First-principles data

HSE06-D3(BJ)//r2SCAN+rVV10 predicts that the reaction O-H* + Hf(OiPr)4 → O-Hf(OiPr)3* + iPrOH (Hf(OiPr)4 = tetraisopropoxohafnium) at a full inhibitor layer of (dimethylamino)trimethylsilane (bound by SiMe3(NMe2) + H* → SiC3H9* + C2H7N; 2.5 per nm²) on amorphous HfO2 with 6.7 OH per nm² (1.19 nm² cell) (remark: not checked against measurements; a surface atom is drawn up, over an unknown barrier; one patch of a glass that a learned potential made; the top may be a constrained point on the way into the layer) has an apparent barrier (transition state vs. separated reactants) of 0.18 eV and a ΔE‡ shift of the TS level by the inhibitor (inhibited − uninhibited, best site on each) of 2.88 eV.
r2SCAN+rVV10 gives dicarbonyl(cyclopentadienyl)(ethyl)ruthenium adsorbed on a full inhibitor layer of bis(dimethylamino)dimethylsilane (bound by SiMe2(NMe2)2 → SiC4H12N* + C2H6N*; 1.1 per nm²) on bare TiN(100) (1.78 nm² cell) (remark: its electronic state is in doubt) a nearest-neighbour distance from the molecule's O to surface Ti of 2.32 angstrom, a z(Ru, precursor) − z(top heavy atom, undisturbed layer) of 2.0 angstrom and a Bader net charge of the adsorbate of -0.08 e.